Computed values

Compound	Symmetry	Method	Maximum n-type power factor at 600 K (τ = 10 fs) [μW/(cm K²)]	(S²σ)_max for electron doping along the highest-PF axis (CRTA, τ = 10 fs, T = 600 K) [μW/(cm K²)]	p-type power factor maximised over carrier concentration at 600 K for a 10 fs scattering time [μW/(cm K²)]	Peak thermoelectric power factor (PF) for holes along the most favourable axis at 600 K with a constant relaxation time of 10 fs [μW/(cm K²)]	Electron transport effective mass at 600 K and a carrier density of 10²¹ cm⁻³ [m_e]	Thermoelectric power for 10²¹ electrons/cm³ at 600 K assuming a constant relaxation time [uV/K]
Ca2AgTaO6	P21/m	Boltzmann transport at a constant relaxation time (r2SCAN's bands fitted to HSE06's, with spin-orbit coupling)	20.9	57.3	40.3	95.5	1.72	-111